In2O2Te (space group I4/mmm) was studied in r2SCAN (remark: without LO-TO splitting), where its maximum zone-center phonon frequency (no LO-TO splitting) equals 552 cm⁻¹.
KCdPS4 (space group I-4) was studied in SevenNet-0 (machine-learned potential) (remark: without LO-TO splitting), where its maximum zone-center phonon frequency (no LO-TO splitting) equals 472 cm⁻¹.
Within MACE-MPA-0 (machine-learned potential), Zn2HgO3 (space group C2/m) (remark: without LO-TO splitting) is found to have a maximum zone-center phonon frequency (no LO-TO splitting) of 465 cm⁻¹.
Within PET-OMat-S (machine-learned potential), FeCoCl3I (space group P1) (remark: without LO-TO splitting) is found to have a maximum zone-center phonon frequency (no LO-TO splitting) of 292 cm⁻¹.
In5GaSb6 (space group P3m1) was studied in PET-OMAD-S (machine-learned potential) (remark: without LO-TO splitting), where its maximum zone-center phonon frequency (no LO-TO splitting) equals 196 cm⁻¹.
Within PET-MAD-S 1.6 (machine-learned potential), RaSr4O5 (space group C2/m) (remark: without LO-TO splitting) is found to have a maximum zone-center phonon frequency (no LO-TO splitting) of 395 cm⁻¹.
Within PBEsol, Mo3Ir4Co (space group Cmm2) (remark: without LO-TO splitting) is found to have a maximum zone-center phonon frequency (no LO-TO splitting) of 216 cm⁻¹.
Within PBEsol, La2MnCo3P4 (space group P-4m2) (remark: without LO-TO splitting) is found to have a maximum zone-center phonon frequency (no LO-TO splitting) of 380 cm⁻¹.
Na2CeN2 (space group P-3m1) was studied in PET-OMat-S (machine-learned potential) (remark: without LO-TO splitting), where its maximum zone-center phonon frequency (no LO-TO splitting) equals 448 cm⁻¹.
LuMgSn2 (space group P4/nmm) was studied in HSE06 (remark: without LO-TO splitting), where its maximum zone-center phonon frequency (no LO-TO splitting) equals 271 cm⁻¹.
AgAlSe2O8 (space group C2/m) was studied in SevenNet-0+D3(BJ) (machine-learned potential) (remark: without LO-TO splitting), where its maximum zone-center phonon frequency (no LO-TO splitting) equals 917 cm⁻¹.
Within PET-MAD-S 1.6 (machine-learned potential), BaLuTe2F (space group P4/mmm) (remark: without LO-TO splitting) is found to have a maximum zone-center phonon frequency (no LO-TO splitting) of 346 cm⁻¹.
Hf2Ti2SnS10 (space group C2/m) was studied in PET-MAD-S 1.6+D3(BJ) (machine-learned potential) (remark: without LO-TO splitting), where its maximum zone-center phonon frequency (no LO-TO splitting) equals 365 cm⁻¹.
Within PET-OMat-S (machine-learned potential), RuRhP (space group F-43m) (remark: without LO-TO splitting) is found to have a maximum zone-center phonon frequency (no LO-TO splitting) of 334 cm⁻¹.
InAl5As4Sb2 (space group P3m1) was studied in PBEsol (remark: without LO-TO splitting), where its maximum zone-center phonon frequency (no LO-TO splitting) equals 351 cm⁻¹.
Pt5Ni4Ag (space group P4/mmm) was studied in PET-OMat-S (machine-learned potential) (remark: without LO-TO splitting), where its maximum zone-center phonon frequency (no LO-TO splitting) equals 235 cm⁻¹.
Within PET-MAD-S 1.6 (machine-learned potential), Fr3RbK2Bi2 (space group P3m1) (remark: without LO-TO splitting) is found to have a maximum zone-center phonon frequency (no LO-TO splitting) of 108 cm⁻¹.
Ga2Al4AsSb5 (space group Pmm2) was studied in PBEsol (remark: without LO-TO splitting), where its maximum zone-center phonon frequency (no LO-TO splitting) equals 332 cm⁻¹.
Pt3Pd4Sn (space group C2/m) was studied in PET-OMat-S (machine-learned potential) (remark: without LO-TO splitting), where its maximum zone-center phonon frequency (no LO-TO splitting) equals 185 cm⁻¹.
Within PBEsol, Rb3CsAg2Bi2 (space group Pm) (remark: without LO-TO splitting) is found to have a maximum zone-center phonon frequency (no LO-TO splitting) of 169 cm⁻¹.
LuCuCdAs2 (space group P3m1) was studied in PET-MAD-S 1.6 (machine-learned potential) (remark: without LO-TO splitting), where its maximum zone-center phonon frequency (no LO-TO splitting) equals 214 cm⁻¹.
BaPtTeO6 (space group P312) was studied in MACE-MPA-0 (machine-learned potential) (remark: without LO-TO splitting), where its maximum zone-center phonon frequency (no LO-TO splitting) equals 602 cm⁻¹.
Within SevenNet-l3i5+D3(BJ) (machine-learned potential), C46H26Br6N8O12 (space group P-1) (remark: without LO-TO splitting) is found to have a maximum zone-center phonon frequency (no LO-TO splitting) of 3356 cm⁻¹.
mercury(II) metavanadate (space group Amm2) was studied in MACE-MPA-0+D3(BJ) (machine-learned potential) (remark: without LO-TO splitting), where its maximum zone-center phonon frequency (no LO-TO splitting) equals 991 cm⁻¹.